First-principles data

| Crystal | Space group | Case | Functional | Remark | Result |
|---|---|---|---|---|---|
| germanium | Fd-3m, #227 | under a constant hydrostatic pressure of 4 GPa, in shear on (111) along [11-2], other stresses relaxed, stress and strain counted from the hydrostatic state | HSE06 on r2SCAN geometries | on a coarse k-mesh that may miss the band edges | Eg at the highest stress reached with r2SCAN 0.00 eV |
| Σ51 (551)[1-10] symmetric tilt grain boundary in diamond-cubic Si | - | - | HSE06 | from thin grains and few k-points, so it can be tenths of an eV off | calculated Eg 1.04 eV; highest filled level measured from the bulk valence band maximum -0.01 eV; lowest unoccupied level minus the bulk CBM -0.11 eV |